DFT results

the reaction HCOOH* → HCOO* + H* on Rh(111) precovered with 1.9 acac per nm², 1.57 nm² cell, acac: acetylacetonate
functional: RPBE//rev-vdW-DF2
forward barrier Ea,fwd, referenced to the adsorbed reactant: 0.40 eV
activation energy of the reverse reaction from the separately adsorbed products: 0.65 eV

reaction CuI* → Cu* + I* on Al/Cu-terminated θ-CuAl2(101)
functional: rev-vdW-DF2
remark: this method missed its lab check
forward barrier Ea,fwd, referenced to the adsorbed reactant: 0.03 eV
apparent activation barrier, referenced to the gas-phase reactant: -3.26 eV

reaction TaH2(NH2)Cp2* → TaH(NH2)Cp2* + H* on N-terminated ε-TaN(10-11)
functional: r2SCAN+rVV10//rev-vdW-DF2
remark: the same calculation in rev-vdW-DF2 missed its lab check; an H atom lies under the surface at this top, so a lower path may exist
forward barrier Ea,fwd, referenced to the adsorbed reactant: 0.77 eV

the reaction SiI2CH3* → SiICH3* + I* on Si-terminated ZrSi2(021) (axes c < a < b)
functional: r2SCAN+rVV10//rev-vdW-DF2
remark: the same calculation in rev-vdW-DF2 missed its lab check
forward barrier Ea,fwd, referenced to the adsorbed reactant: 0.37 eV

the reaction N2H4* → 2 NH2* on Ru(10-15) precovered with 2.2 tmm per nm², 1.35 nm² cell, tmm: trimethylenemethane
functional: RPBE//rev-vdW-DF2
remark: the layer rearranges into a lower form than its reference; the layer has a lower arrangement that the search missed; counts from the reactant's rearranged layer; the search may have missed a lower arrangement of the layer
forward barrier Ea,fwd, referenced to the adsorbed reactant: 0.47 eV

H loss from CH3* to give CH2* and H* on the Si-terminated (10-12) facet of NbSi2 already carrying 11.7 Si adatoms per nm², 1.53 nm² cell
functional: RPBE//rev-vdW-DF2
remark: the layer has a lower arrangement that the search missed
forward barrier Ea,fwd, referenced to the adsorbed reactant: 1.82 eV
activation energy of the reverse reaction from the separately adsorbed products: 1.89 eV
TS energy shift, covered minus clean surface, gas-referenced: 0.59 eV

CH2C(CH2)NH2* → CH2C(CH2)NH* + H* on η2-CuAl(001) (Al/Cu-terminated, axis convention b < c < a)
functional: optB88-vdW//rev-vdW-DF2
remark: the same calculation in rev-vdW-DF2 missed its lab check
forward barrier Ea,fwd, referenced to the adsorbed reactant: 1.11 eV

scission of W(CH3)6* into W(CH3)5* and CH3* on Si-terminated WSi2 (112) in its tetragonal form, precovered with 3.2 N(CH3)2 per nm², 1.24 nm² cell
functional: r2SCAN+rVV10//rev-vdW-DF2
remark: the same calculation in rev-vdW-DF2 missed its lab check on clean surfaces' barriers
forward barrier Ea,fwd, referenced to the adsorbed reactant: 0.36 eV
apparent activation barrier, referenced to the gas-phase reactant: -0.29 eV
TS energy shift, covered minus clean surface, gas-referenced: 0.26 eV

the reaction Pt(CH2CHCH2)(CH2CHCH)* → Pt(CH2CHCH2)* + CH2CHCH* on Si-terminated PtSi(011) (axes b < a < c)
functional: RPBE//rev-vdW-DF2
remark: the barrier may be far too high, as the path may not begin at the reactant's lowest pose
forward barrier Ea,fwd, referenced to the adsorbed reactant: 0.44 eV

reaction AlH(N(CH3)2)* → AlH* + N(CH3)2* on Al-terminated D023-ZrAl3(110)
functional: r2SCAN+rVV10//rev-vdW-DF2
remark: the same calculation in rev-vdW-DF2 missed its lab check
forward barrier Ea,fwd, referenced to the adsorbed reactant: 0.84 eV

*CH3CNHCH → *CH3CNCH + *H on the Co/Si-terminated CoSi2(110) facet
functional: optB88-vdW//rev-vdW-DF2
remark: the same calculation in rev-vdW-DF2 missed its lab check
forward barrier Ea,fwd, referenced to the adsorbed reactant: 1.34 eV

elementary step SiH3I* + * → SiH3* + I* on Mo5Si3(110) with Si termination
functional: r2SCAN+rVV10//rev-vdW-DF2
remark: the same calculation in rev-vdW-DF2 missed its lab check; it probably has a faster way to split; only an estimate, as no saddle converged
forward barrier Ea,fwd, referenced to the adsorbed reactant: 0.38 eV
apparent activation barrier, referenced to the gas-phase reactant: -1.15 eV